fluorinated monoclinic HfO2(-111), with 18.3 F per nm², surface Hf atom (bonded to 4 F and O, and to O and C of the adsorbate; 0.2 Å below the adsorbate-free surface's top heavy atom) beside intact adsorbed AlMe2(OiPr), coverage 0.76 per nm²; HSE06 ΔSCF on r2SCAN+rVV10 geometries (remark: its lab check passed, but had no case like this; the surface is metastable, as it has a lower form; a bond of the surface opens; less sure, as electrons probably drifted into a level that the hole pulls down; less sure for a transition metal in a compound); binding energy offset of the hafnium 4f7/2 photoemission peak from the substrate's own peak: 1.25 eV